Calculated properties

Task: estimate the transition-state theory on rev-vdW-DF2//r2SCAN+rVV10 (no better than guessing on published processes) result for the initial uptake of tetrakis(tert-butoxo)hafnium with no inhibitor on bare Pt(111) versus amorphous HfO2 with 6.7 OH per nm² (precursor at 10 Pa) (remark: this method missed its lab check on sticking probabilities; first steps on ideal surfaces, not a film's selectivity; one patch of a glass that a learned potential made; this approach missed its lab check on selectivity; uptake on Pt(111) may be too high).
Answer: log10 of the uptake rate on Pt(111) over that on HfO2 (150 °C) 0.0, log10 of the uptake rate on Pt(111) over that on HfO2 (250 °C) 0.0 and log10 of the uptake rate on Pt(111) over that on HfO2 (350 °C) 0.3